We ran r²SCAN+rVV10//rev-vdW-DF2 on the reaction HCHO* → HCO* + H* on Ni-terminated δ-Ni2Si(100) (axes b < a < c) (remark: not checked against measurements) and found that its energy of reaction with all species adsorbed separately is -0.14 eV.

When the elementary step MoOCl4(ads) + Si(ads) → MoOCl3(ads) + SiCl(ads) on the Si-terminated (110) surface of Mo3Si is calculated with rev-vdW-DF2 (remark: this method puts whole depositions too far uphill), the energy of reaction with all species adsorbed separately is -0.31 eV.

We ran r²SCAN+rVV10//rev-vdW-DF2 on *HN(CH3)2 → *N(CH3)2 + *H on RuAl(100) (Al-terminated) (remark: not checked against measurements) and found that its energy of reaction with all species adsorbed separately is 0.16 eV.

When the reaction RuO(Me-amd)* → Ru(Me-amd)* + O* on Ru(10-11) (Me-amd: N,N'-dimethylacetamidinate) is calculated with RPBE//rev-vdW-DF2 (remark: this method puts whole depositions too far uphill), the energy of reaction with all species adsorbed separately is -0.04 eV.

When the reaction Rh(acac)(CO)2* → Rh(CH3C(O)CHC(CH2)O)(CO)2* + H* on Si-terminated MnP-type RhSi(011) (axes b < a < c) (acac: acetylacetonate) is calculated with RPBE//rev-vdW-DF2 (remark: this method puts whole depositions too far uphill), the energy of reaction with all species adsorbed separately is -0.19 eV.

We ran r²SCAN+rVV10//rev-vdW-DF2 on the reaction of adsorbed TaNBr4 with adsorbed H to form adsorbed TaNBr3 and HBr on the N-terminated (10-11) surface of ε-TaN (remark: this method puts whole depositions too far uphill) and found that its energy of reaction with all species adsorbed separately is 1.49 eV.

When the Mo(CH2CHCH2)(CO)2* fragmentation step giving Mo(CH2CHCH2)(CO)* + CO* on an Mo(321) slab is calculated with rev-vdW-DF2 (remark: this method puts whole depositions too far uphill), the energy of reaction with all species adsorbed separately is -0.01 eV.

When SiH3CH2CHCH2 dissociation into CH2CHCH2 and SiH3 on the Si-terminated (011) surface of PtSi (lattice axes b < a < c) is calculated with RPBE//rev-vdW-DF2 (remark: not checked against measurements), the energy of reaction with all species adsorbed separately is -0.48 eV.

When the reaction SiN(CH3)2* + H* → HN(CH3)2* + Si* on Si-terminated CoSi2(111) is calculated with optB88-vdW//rev-vdW-DF2 (remark: not checked against measurements), the energy of reaction with all species adsorbed separately is 0.05 eV.

We ran RPBE//r²SCAN+rVV10 on the reaction As (adatom) + Ge (top layer) → As (top layer) + Ge (adatom) (an adatom's exchange into the top layer) on bare Ge(001)-2×1 surface (2.56 nm² cell) (remark: not checked against measurements) and found that its E_rxn is -0.09 eV and its reaction energy to the product at the most stable site found is -0.30 eV.

When the reaction MeSO3H → O3SMe* + H* (by O-H scission, opening one of the surface's Si-O bonds; MeSO3H = methanesulfonic acid) on methylated a-SiO2 slab modeling SiOCH, bearing 2.8 Si-CH3 groups and 1.4 OH groups per nm² (1.45 nm² cell) is calculated with optB88-vdW//r²SCAN+rVV10 (remark: not checked against measurements; one patch of a glass that a learned potential made; the slab may have a lower form), the reaction energy to the adsorbed products, relative to the separated reactants is 0.31 eV.

When the reaction PH3 → PH2* + H* (with the H going to the surface's O) on amorphous Al2O3 with 7.2 OH per nm² (1.11 nm² cell) is calculated with HSE06-D3(BJ)//r²SCAN+rVV10 (remark: not checked against measurements; one patch of a glass that a learned potential made; other bonds change too; the slab has a lower form), the reaction energy to the adsorbed products, relative to the separated reactants is -0.02 eV.

When the etch step *AlH2 + *H → AlH3(g) (the Al is an adatom, and takes H from the terrace) on Al(111) with 3.6 H/nm² on the terrace (1.10 nm² cell) is calculated with RPBE//r²SCAN+rVV10 (remark: not checked against measurements), the reaction energy including product desorption is 0.18 eV, the surface reaction energy before product desorption is -0.48 eV, the desorption energy of the product molecule is 0.67 eV, the reaction energy with the product kept adsorbed in its lowest-energy geometry found is -0.54 eV and the desorption energy of the gaseous product relative to its most stable adsorbed state found is 0.72 eV.

When the reaction HfCl4 → HfCl3* + Cl* at a full inhibitor layer of 1,2,4-triazole (bound by triazole → C2H2N3* + ½ H2; 5.4 per nm²) on pristine Cu(111) (1.48 nm² cell) is calculated with optB88-vdW//r²SCAN+rVV10 (remark: not checked against measurements; the inhibitors move aside, over an unknown barrier), the reaction energy to the adsorbed products, relative to the separated reactants is -1.82 eV.

We ran r²SCAN+rVV10//rev-vdW-DF2 on the elementary step SiCl(CH3)2* + * → Si(CH3)2* + Cl* on W(110) (remark: not checked against measurements) and found that its energy of reaction with all species adsorbed separately is -0.87 eV.

When the reaction Mo(NtBu)2(NMe2)2 → MoC12H30N4* (in which the surface's N-Si bond parts; Mo(NtBu)2(NMe2)2 = bis(tert-butylimido)bis(dimethylamido)molybdenum) on a-Si3N4 with an areal density of 4.3 per nm² for NH2 and 4.3 per nm² for NH (2.33 nm² cell) is calculated with rev-vdW-DF2//r²SCAN+rVV10 (remark: not checked against measurements; its edge-sharing tetrahedra may be unusually reactive; one patch of a glass that a learned potential made; other bonds change too; the slab has a lower form), the ΔE, separated reactants → adsorbed products, annealed surface is -1.55 eV.

We ran PBE0-D3(BJ) on r²SCAN+rVV10 geometries on the reaction Si-CH3 + HBr → Si-Br + CH4 of one molecule with one Si-CH3 bond in amorphous hydrogenated silicon carbonitride (a-SiCN:H) containing 39 at.% hydrogen (Si36N22C28H54 model) (mean over 3 typical bonds) (remark: the same calculation in r2SCAN+rVV10 missed its lab check on reaction energies; the glass is a bond-switching model) and found that its reaction energy E_rxn (w.r.t. the isolated molecule and bare glass, by-product outgassed, negative if downhill) is -1.24 eV.

When the elementary step Rh(cyclo[CH2CHCHCHCHCH])(ads) → Rh(ads) + cyclo[CH2CHCHCHCHCH](ads) on the Rh(211) surface is calculated with rev-vdW-DF2 (remark: this method puts whole depositions too far uphill), the energy of reaction with all species adsorbed separately is 0.07 eV.

We ran RPBE//rev-vdW-DF2 on the dissociation of Al(Me-amd)(CH3)* into Al(Me-amd)* and CH3* on Al/Sc-terminated Al3Sc(111) (Me-amd: N,N'-dimethylacetamidinate) (remark: this method puts whole depositions too far uphill) and found that its energy of reaction with all species adsorbed separately is 0.34 eV.

We ran rev-vdW-DF2 on SiH2Br2* → SiHBr2* + H* on the Si-terminated tetragonal WSi2(112) surface (remark: not checked against measurements) and found that its energy of reaction with all species adsorbed separately is -1.29 eV.

We ran rev-vdW-DF2//r²SCAN+rVV10 on the reaction N-H* + N-AlEt2* → (N)2AlEt* + C2H6 (later ligand exchange; following N-H* + AlEt3 → N-AlEt2* + C2H6; the grafted Al is bonded to one N and one NH2 of the surface) on AlN(10-10), with one NH2 on each top Al and one H on each top N (0.93 nm² cell) (remark: not checked against measurements) and found that its ΔE_rxn (separated products) is 0.59 eV, its overall reaction energy to separated products, best site found is 0.02 eV, its ΔE_rxn (adsorbed products, before desorption) is 0.39 eV and its desorption energy E_des (gaseous product) is 0.20 eV.

When the reaction CH3CHO* → CH3CO* + H* on Ni/Si-terminated NiSi(111) is calculated with r²SCAN+rVV10//rev-vdW-DF2 (remark: not checked against measurements), the energy of reaction with all species adsorbed separately is -0.25 eV.

We ran RPBE//rev-vdW-DF2 on the reaction Co(EtCp)* + H* → Co* + EtCpH* on Co(0001) (EtCpH: 1-ethylcyclopentadiene) (remark: this method puts whole depositions too far uphill) and found that its energy of reaction with all species adsorbed separately is 1.36 eV.

We ran optB88-vdW//rev-vdW-DF2 on CCC* -> C2* + C* at the Si-terminated tetragonal MoSi2 (112) surface (remark: not checked against measurements; the surface itself rearranges) and found that its energy of reaction with all species adsorbed separately is 1.11 eV.

When the elementary step cyclo[CH2CH2CH2CHCH]* → cyclo[CH2CH2CHCHCH]* + H* on the Al/Ir-terminated IrAl(110) surface is calculated with RPBE//rev-vdW-DF2 (remark: not checked against measurements), the energy of reaction with all species adsorbed separately is 0.01 eV.

When the reaction Al(CH3)3* + TiCl4* → Al(CH3)3Cl* + TiCl3* on Al-terminated Al3Ti(110) is calculated with rev-vdW-DF2 (remark: this method puts whole depositions too far uphill), the energy of reaction with all species adsorbed separately is 0.67 eV.

We ran r²SCAN+rVV10//rev-vdW-DF2 on the reaction TiF4* + AlH3* → AlH3F* + TiF3* on Al-terminated γ-TiAl(110) (remark: this method puts whole depositions too far uphill; a bond is so stretched that an adsorbate may be little more than its pieces; the energy of spin polarization is rev-vdW-DF2's; the slab's lower magnetic state isn't used) and found that its energy of reaction with all species adsorbed separately is 0.19 eV.

When the reaction Si-O + NH3 → Si-NH2 + H-O of one molecule with one Si-O bond in carbon-bridged OSG (SiCOH) with bridging CH2:O = 1:3 (model Si32C16O48H32) (lowest found in a search over such bonds) is calculated with r²SCAN+rVV10 (remark: this method missed its lab check on reaction energies; the glass is a bond-switching model), the E(product) − E(empty glass) − E(free molecule) is 0.15 eV.

When *SiCl2CH3 → *SiClCH3 + *Cl on TaSi2(10-12) (Si-terminated) is calculated with RPBE//rev-vdW-DF2 (remark: not checked against measurements), the energy of reaction with all species adsorbed separately is -0.24 eV.

When the reaction HBr* → Br* + H* on Si-terminated C54-TiSi2(111) precovered with 18.4 Si per nm² (1.36 nm² cell) is calculated with RPBE//rev-vdW-DF2 (remark: not checked against measurements; the surface itself rearranges; the layer rearranges into a lower form than its reference; an adsorbed state may be short-lived; the layer is metastable), the energy of reaction with all species adsorbed separately is -1.82 eV.

When *CHOH → *COH + *H on the Si/Ti-terminated Ti5Si3(0001) facet is calculated with optB88-vdW//rev-vdW-DF2 (remark: not checked against measurements; the program warned about an electronic state), the energy of reaction with all species adsorbed separately is -0.79 eV.

We ran r²SCAN+rVV10 on the reaction Si-H + H2O → Si-OH + H2 of one molecule with one Si-H bond in hydrogenated amorphous silicon carbide (SiC:H) with 42% H (modelled as Si40C44H60) (mean over 3 typical bonds) (remark: this method missed its lab check on reaction energies; the glass is a bond-switching model) and found that its reaction energy E_rxn (w.r.t. the isolated molecule and bare glass, by-product outgassed, negative if downhill) is -0.78 eV.